First-principles data

compound; symmetry; system; method; remark; result
tetragonal In₃CuLu₄; P4/mmm, tetragonal; (001) biaxial strain, ε = +1.6%; PBEsol; doubtful; "electronic density of states near the Fermi level (within about 0.2 eV) 0.677 states/eV per atom; strain energy per atom 2.831 meV/atom"
Fe2AuCo2NiGa2; P-4m2; -; vdW-DF-cx; -; "electronic density of states near the Fermi level (within about 0.2 eV) 0.771 states/eV per atom; near-EF spin polarization -46.23 %; maximum local spin moment 2.698 μ_B"
monoclinic Ca₂N₂S; C2/c, monoclinic; 8 GPa; LDA; -; electronic density of states near the Fermi level (within about 0.2 eV) 0.475 states/eV per atom
Ba3Zn2Sn4; C2/m; +2% biaxial strain in the (001) plane, other dimensions held; PBEsol; -; "electronic density of states near the Fermi level (within about 0.2 eV) 0.294 states/eV per atom; strain energy per atom 7.648 meV/atom; direction-averaged in-plane stress σip (positive for tension) 1.863 GPa"
tetragonal CoCeGeH; P4/nmm, tetragonal; -; r2SCAN-L; doubtful: the average over energy may be far from the value at the Fermi level itself, and can even change the other way; electronic density of states near the Fermi level (within about 0.2 eV) 1.157 states/eV per atom
tetragonal ZnPbSe₂; P4/mmm, tetragonal; -; optB88-vdW; -; electronic density of states near the Fermi level (within about 0.2 eV) 0.311 states/eV per atom
TiNbRu2Co2; Imm2; +1.5% biaxial strain in the (010) plane; r2SCAN+rVV10; -; electronic density of states near the Fermi level (within about 0.2 eV) 1.192 states/eV per atom
rhombohedral SnY₄Mg₃; R3̄m, rhombohedral; -1.6% uniaxial strain parallel to [112̄0]; r2SCAN; -; "electronic density of states near the Fermi level (within about 0.2 eV) 0.681 states/eV per atom; strain energy per atom 1.403 meV/atom; uniaxial stress (+ tensile, − compressive) -1.122 GPa"
tetragonal PdV₅; P4/mmm, tetragonal; (001) biaxial strain, ε = +1.6%; optB88-vdW; -; electronic density of states near the Fermi level (within about 0.2 eV) 1.172 states/eV per atom
Hf5Os4Co; P4/mmm; +3% biaxial strain in the (001) plane; PBEsol; doubtful; "electronic density of states near the Fermi level (within about 0.2 eV) 0.351 states/eV per atom; strain energy per atom 40.29 meV/atom"
tetragonal Al₃Cd₄AgBa₂; P4̄m2, tetragonal; -; HSE06; -; electronic density of states near the Fermi level (within about 0.2 eV) 0.393 states/eV per atom
tetragonal Rh₂CoFe₅; I4/mmm, tetragonal; (001) biaxial strain, ε = -0.75%; HSE06; -; "electronic density of states near the Fermi level (within about 0.2 eV) 0.182 states/eV per atom; near-EF spin polarization -6.81 %; maximum local spin moment 3.398 μ_B; strain energy per atom 1.403 meV/atom; direction-averaged in-plane stress σip (positive for tension) -2.408 GPa"
tetragonal ZnLiSrAs₂; I4̄m2, tetragonal; -; MS-B86bl; -; electronic density of states near the Fermi level (within about 0.2 eV) 0.389 states/eV per atom
monoclinic Nb₂PdS₆; C2/m, monoclinic; +2% uniaxial strain parallel to [010]; r2SCAN+D3(BJ); -; "electronic density of states near the Fermi level (within about 0.2 eV) 0.103 states/eV per atom; strain energy per atom 4.031 meV/atom; uniaxial stress (+ tensile, − compressive) 3.501 GPa"
Cs3PbSb3; Cm; -; LAK; -; electronic density of states near the Fermi level (within about 0.2 eV) 0.080 states/eV per atom
cubic Ni₈N; Fm3̄m, cubic; under uniaxial strain of +1.5% in the [001] direction, other dimensions fixed; PBEsol; -; "electronic density of states near the Fermi level (within about 0.2 eV) 1.417 states/eV per atom; near-EF spin polarization -42.59 %; maximum local spin moment 0.622 μ_B; magnetocrystalline anisotropy energy E_MCA (positive favors an easy axis) -0.004 meV/atom; magnetocrystalline anisotropy energy density (positive for an easy axis) -0.063 MJ/m³; orbital magnetic moment μL of the most magnetic species 0.022 μ_B"